First-principles data

[MACE-MPA-0 (machine-learned potential)] Ge5Si (I-4m2): volume = 22.7 Å³ per atom
[PBE] ZnSiPAs (R3m), -2% biaxial strain in the (0001) plane: computed band gap = 0.00 eV
[mBJ] Ga3PAs2 (Cmc21), on the lattice of Al3PAs2: hole mass (harmonic mean over directions) = 0.260 m_e
[RPBE] lithium indium oxide (LiInO2) (I41/amd): volume = 11.9 Å³ per atom